In2 N5 Sc2 Y1 in Imm2, #44 by PBEsol (remark: doubtful) => average ε_∞ 9.508, n_∞ (orientational average) 3.083
O9 Pb3 Sn1 Ti2 in Cmmm, #65 by PBE => theoretical band gap 2.3 eV
Mo4Te3S5 in Cm, -1% biaxial strain in the (100) plane by PBE+D3(BJ) => longest Mo bond length in the first coordination shell 2.722 Å, relative change in the (100) interplanar spacing 0.434 %
B2 Co1 Fe1 in Pmn2_1, #31, (001) plane strained biaxially by +1% by PET-OMat-S (machine-learned potential) => volume 8 Å³ per atom